DFT results

Be on Ga's site next to Fe on Ga's site in beta-Ga2O3 (space group C2/m) (charge -1, spin 5/2, on the Ga site with 4 O at a mean 1.84 Å and the Ga site with 6 O at a mean 2.00 Å, about C1 symmetry) was studied in PBEsol on HSE06 geometries, where its net unpaired spin on all beryllium atoms combined equals 0.01 electrons, its net unpaired spin on all iron atoms combined equals 4.03 electrons, its net unpaired spin on all gallium atoms combined equals 0.05 electrons and its net unpaired spin on all oxygen atoms combined equals 0.90 electrons.